Simulation summary

1. TiPt2S3Se3 [P3m1], +0.8% biaxial strain in the (0001) plane: HSE06+D3 cell length a 3.596 Å, lattice parameter c 16.74 Å, crystal density 6.832 g/cm³, avg. NN distance rNN 2.440 Å, d_min(Pt–first shell) 2.397 Å, distance from platinum to the furthest atom in its first coordination sphere 2.463 Å
2. post-perovskite GeMgO3 [Cmcm, no. 63], ε_biax = -0.5% in the (001) plane: r2SCAN cell length a 2.796 Å, lattice parameter b 9.288 Å, lattice parameter c 6.946 Å, crystal density 5.336 g/cm³, avg. NN distance rNN 1.928 Å, d_min(Ge–first shell) 1.903 Å; vs experiment: unstrained GeMgO3 (ilmenite, R-3): density 4.97 g/cm³
3. orthorhombic Cu2PbTe3 [Imm2, no. 44], at 2 GPa: r2SCAN cell length a 4.306 Å, lattice parameter b 13.10 Å, lattice parameter c 6.093 Å, crystal density 6.928 g/cm³, avg. NN distance rNN 2.595 Å, mean distance d_avg of the 4 nearest atoms from the Pb site 2.934 Å
4. tetragonal ClEuF [P4/nmm, no. 129]: PBEsol cell length a 4.010 Å, lattice parameter c 6.903 Å, crystal density 6.176 g/cm³, avg. NN distance rNN 2.646 Å, d_min(Cl–first shell) 2.996 Å, distance from chlorine to the furthest atom in its first coordination sphere 3.458 Å; vs experiment: a = 4.098 Å (PbFCl type)